DFT results

formula; system; theory; remark; result
clean Ru(0001); "reaction [C6H6N]* + Al(iBu)3 → iBu* + [C6H6N]Al(iBu)2* (Al(iBu)3 = triisobutylaluminium) at a full inhibitor layer of aniline (bound by aniline → C6H6N* + ½ H2; 1.9 per nm²), at a gas pressure of 10 Pa, in a 1.57 nm² simulation cell"; transition-state theory on optB88-vdW//r²SCAN+rVV10; "not checked against measurements; a higher saddle may lie on the way; an unconfirmed saddle; with estimated vibrations"; log10[k(250 °C)/s⁻¹] for the adsorbed precursor state reacting 6.3
clean Rh(111); "reaction HfCl4 → HfCl4* (between the inhibitors) at a full inhibitor layer of (dimethylamino)trimethylsilane (bound by SiMe3(NMe2) → SiC5H14N* + ½ H2; 2.0 per nm²), 0.99 nm² supercell"; optB88-vdW//r²SCAN+rVV10; "not checked against measurements; its electronic state is in doubt; r2SCAN+rVV10's magnetism here may be an artefact; the inhibitors move aside, over an unknown barrier; the top may be a constrained point on the way into the layer"; "energy of the transition state with respect to the separated reactants -0.06 eV; energy barrier with respect to the adsorbed state 0.80 eV"
a-InGaZnO₄ (6.9 OH/nm²); reaction O-H* + MoOCl4 → O-MoOCl3* + HCl, 1.16 nm² supercell; rev-vdW-DF2//r²SCAN+rVV10; "r2SCAN+rVV10 missed its lab check on barriers; a higher saddle may lie on the way; an unconfirmed saddle; includes a rearrangement of the surface; one patch of a glass that a learned potential made; the adsorbed molecule has a nearly broken bond; the slab has a lower form"; energy barrier with respect to the adsorbed state 1.66 eV
TiN(111) with a full monolayer of O at the next-layer N lattice sites and 1/3 ML H bonded to O; reaction Ru(acac)2(CO)2 → Ru(acac)2(CO)* + CO (Ru(acac)2(CO)2 = bis(acetylacetonato)dicarbonylruthenium), 1.62 nm² supercell; RPBE//r²SCAN+rVV10; "r2SCAN+rVV10 missed its lab check on barriers; the saddle may be that of another motion"; "energy barrier with respect to the adsorbed state 1.75 eV; energy of the transition state with respect to the separated reactants 2.84 eV"
a-HfO₂ (6.7 OH/nm²); "reaction O-H* + Hf(NMe2)4 → O-Hf(NMe2)3* + HNMe2 (Hf(NMe2)4 = tetrakis(dimethylamido)hafnium) at a full inhibitor layer of 1-hexyne (bound by BuCCH + OH* → C6H9* + H2O; 5.0 per nm²), at a gas pressure of 10 Pa, in a 1.19 nm² simulation cell"; transition-state theory on ωB97M-V//r²SCAN+rVV10; "not checked against measurements; from a constrained structure, not a true saddle; one patch of a glass that a learned potential made; with estimated vibrations"; log10[k(250 °C)/s⁻¹] for the adsorbed precursor state reacting -40.3
W(110) surface covered by half a monolayer of oxygen on triply coordinated sites in a (2×1) pattern; "reaction [C6H6N]* + HfCl4 → Cl* + [C6H6N]HfCl3 at a full inhibitor layer of aniline (bound by aniline → C6H6N* + ½ H2; 3.5 per nm²), 1.70 nm² supercell"; r²SCAN+rVV10; "not checked against measurements; from a constrained structure, not a true saddle; the top may be a constrained point on the way into the layer"; energy of the transition state with respect to the separated reactants 0.97 eV
a-SiO₂ (4.1 OH/nm²); "tricarbonyl(trimethylenemethane)ruthenium adsorbed on a full inhibitor layer of phenylphosphonic acid (bound by PhPO3H2 + OH* → PC6H6O3* + H2O; 3.4 per nm²), less one molecule per cell,, 1.45 nm² supercell"; r²SCAN+rVV10; "one patch of a glass that a learned potential made; the slab has a lower form"; "minimum H(molecule)–O(inhibitor) distance 2.25 Å; h(Ru) of the precursor above the uppermost heavy atom of the unperturbed layer -0.2 Å; adsorbate net charge from Bader analysis 0.00 e"
Cu2O(100) with 5.6 bridging OH per nm² (a model of copper's native oxide), carrying the product of Mo(cht)(CO)3 → Mo(cht)(CO)2* + CO; reaction Mo(cht)(CO)2* + H2 → Mo(cht)(CO)2(H2) (which leaves the surface), 1.43 nm² cell, gas at 10 Pa; transition-state theory on HSE06-D3(BJ)//r²SCAN+rVV10; "not checked against measurements; the reference surface relaxed to a lower form"; "kB T² d ln k/dT for the reaction from the adsorbed state at 250 °C 0.90 eV; log10[k(250 °C)/s⁻¹] for the adsorbed precursor state reacting 2.9; decadic logarithm of the reverse reaction rate constant, k in s⁻¹, at 250 °C 8.3; Arrhenius desorption energy E_des of the gaseous product, T = 250 °C 0.82 eV; log10 k_des (k_des in s⁻¹) for the gaseous product at 250 °C 9.7; log10 of the reactive sticking probability at 250 °C -9.4"
bare Pt(111); "H2 adsorbed on a full inhibitor layer of butanethiol (bound by BuSH → C4H9S* + ½ H2; 5.4 per nm²), 1.67 nm² cell"; r²SCAN+rVV10; the reference surface relaxed to a lower form; "supercell dipole moment change due to adsorption, positive when the positive end points to the vacuum -0.01 e Å; adsorption-induced work function change 0.01 eV; shift in the adsorption energy due to zero-point vibrations 0.02 eV; harmonic adsorption entropy at 250 °C and 1 bar -35 J/(mol K)"
β-Si₃N₄(0001) surface terminated with 6.0 Si-H and 6.0 NH groups per nm²; tetrakis(dimethylamido)hafnium adsorbed, 1.50 nm² supercell; transition-state theory on optB88-vdW//r²SCAN+rVV10; not checked against measurements; "log10 of the rate coefficient for molecular desorption in s⁻¹ at 150 °C 10.6; log10 of the rate coefficient for molecular desorption in s⁻¹ at 250 °C 12.6"
bare Cu(110); "reaction MoCl5 → MoCl4* + Cl* at a full inhibitor layer of butanethiol (bound by BuSH → C4H9S* + ½ H2; 5.6 per nm²), less one molecule per cell,, 1.08 nm² cell"; rev-vdW-DF2//r²SCAN+rVV10; "not checked against measurements; the inhibitors move aside, over an unknown barrier; the top may be a constrained point on the way into the layer"; "energy of the transition state with respect to the separated reactants -0.87 eV; ΔETS = ETS(with inhibitor) − ETS(without inhibitor), best site on each surface 2.76 eV"
Ru(0001) surface covered by disordered RuO₂ with 3.8 OH/nm² (Ru native-oxide model); "reaction C4H9S* + H2O → BuSH + OH* at a full inhibitor layer of butanethiol (bound by BuSH + OH* → C4H9S* + H2O; 3.8 per nm²), at a gas pressure of 10 Pa, in a 1.57 nm² simulation cell"; transition-state theory on r²SCAN+rVV10; "this method missed its lab check on layers' densities and losses; a higher saddle may lie on the way; a structure isn't fully relaxed; its electronic state is in doubt; one patch of a glass that a learned potential made; the loss may only thin the layer"; "log₁₀ of the net reaction rate per surface site (s⁻¹) at 150 °C, side reactions ignored -11.9; log₁₀ of the net reaction rate per surface site (s⁻¹) at 250 °C, side reactions ignored -8.5; log₁₀ of the net reaction rate per surface site (s⁻¹) at 350 °C, side reactions ignored -6.6; log₁₀ of the net reaction rate per surface site (s⁻¹) at 450 °C, side reactions ignored -5.4"
bare NiSi(010), in the setting Pnma, whose b is the shortest axis; reaction Ru(EtCp)2 → Ru(EtCp)* + EtCp* (Ru(EtCp)2 = bis(ethylcyclopentadienyl)ruthenium), 1.13 nm² cell; RPBE//r²SCAN+rVV10; "r2SCAN+rVV10 missed its lab check on barriers; a higher saddle may lie on the way; crowded by its periodic images; the slab has a lower form"; energy of the transition state with respect to the separated reactants 0.68 eV
amorphous Al₂O₃ with 7.2 OH per nm² after the reaction O-H* + CoCp2 → O-Co(C₅H₅)* + CpH; reaction Co(C5H5)* + H2 → CoH(C5H5)* + H* (with that H on an atom that held the fragment), 1.11 nm² supercell; r²SCAN+rVV10; "one patch of a glass that a learned potential made; the precursor's own reaction is doubtful; the product is barely a minimum; the reference surface isn't in its lowest form; the slab has a lower form"; "length of the new H-O bond in the product 1.09 Å; length of the new Co-H bond in the product 1.53 Å"
amorphous MoO₃ with 4.1 OH/nm² (model of the native oxide on Mo); "tricarbonyl(trimethylenemethane)ruthenium adsorbed on a full inhibitor layer of aniline (bound by aniline + OH* → C6H6N* + H2O; 2.7 per nm²), at a gas pressure of 10 Pa, in a 1.46 nm² simulation cell"; transition-state theory on HSE06-D3(BJ)//r²SCAN+rVV10; "not checked against measurements; one patch of a glass that a learned potential made; with estimated vibrations"; lg θeq for molecular adsorption at 250 °C, with no reactions considered -6.1
ZnO(0001) (wurtzite, hydroxylated, bridging OH 5.6/nm²); "reaction O-H* + HfCl4 → O-HfCl3* + HCl at a full inhibitor layer of butanethiol (bound by BuSH + OH* → C4H9S* + H2O; 5.5 per nm²), less one molecule per cell,, 1.44 nm² supercell"; optB88-vdW//r²SCAN+rVV10; "not checked against measurements; other bonds change too; the polar slab has an unscreened field"; E(separated products) − E(separated reactants) 0.04 eV
bare Mo(110); "reaction [C3H4F3S]* + MoO2Cl2 → Cl* + [C3H4F3S]MoO2Cl* at a full inhibitor layer of CF3C2H4SH (bound by CF3C2H4SH → C3H4SF3* + ½ H2; 5.9 per nm²), less one molecule per cell,, 1.54 nm² cell, gas at 10 Pa"; transition-state theory on optB88-vdW//r²SCAN+rVV10; "not checked against measurements; from a constrained structure, not a true saddle; the reference layer relaxed to a lower form; the top may be a constrained point on the way into the layer; with estimated vibrations"; log10[k(400 °C)/s⁻¹] for the adsorbed precursor state reacting 2.6
a-TiO₂ surface (4.1 OH·nm⁻²) after conversion of Mo(C₆H₆)₂ to Mo(C₆H₆)* with C₆H₆ evolution; reaction Mo(C6H6)* + H2 → Mo(H2)* + C6H6 (with the co-reactant's H-H bond parted), at a gas pressure of 10 Pa, in a 1.46 nm² simulation cell; transition-state theory on r²SCAN+rVV10; "not checked against measurements; a lower path may exist; a spin crossing wasn't calculated; one patch of a glass that a learned potential made; the adsorbed product is no minimum; the precursor's own reaction is doubtful"; "log₁₀ of the net reaction rate per surface site (s⁻¹) at 150 °C, side reactions ignored -6.9; log₁₀ of the net reaction rate per surface site (s⁻¹) at 250 °C, side reactions ignored -4.2; log₁₀ of the net reaction rate per surface site (s⁻¹) at 350 °C, side reactions ignored -2.6; log₁₀ of the net reaction rate per surface site (s⁻¹) at 450 °C, side reactions ignored -1.8"
hydroxylated m-ZrO₂(1̄11) with 4.5 × 10¹⁴ bridging OH/cm²; "H2 adsorbed on a full inhibitor layer of ethanol (bound by EtOH + OH* → C2H5O* + H2O; 4.5 per nm²), 1.33 nm² supercell"; optB88-vdW//r²SCAN+rVV10; r2SCAN+rVV10 missed its lab check on layers' densities and losses; ΔE_ads for the molecularly adsorbed state (negative = stable) -0.14 eV
model of the native oxide film on cobalt, wurtzite CoO(0001) with bridging OH at a surface density of 5.7 nm⁻²; "reaction C4H12NOSi* + H* → C4H13NOSi at a full inhibitor layer of bis(dimethylamino)dimethylsilane (bound by SiMe2(NMe2)2 + H* → SiC4H12N* + C2H7N; 2.8 per nm²), 1.40 nm² supercell"; transition-state theory on HSE06-D3(BJ)//r²SCAN+rVV10; r2SCAN+rVV10 missed its lab check on layers' densities and losses; "Arrhenius desorption energy E_des of the gaseous product, T = 250 °C 1.10 eV; log10 k_des (k_des in s⁻¹) for the gaseous product at 250 °C 8.8"
Si(100)-(2×1), with one H on each dimer atom, carrying the product of Si-H* + MoCp2H2 → Si-MoH2(C5H5)* + CpH; reaction MoH2(C5H5)* + H2 → MoH3* + CpH, 1.18 nm² supercell; r²SCAN+rVV10; the precursor's own reaction is doubtful; length of the new Mo-H bond in the product 1.67 Å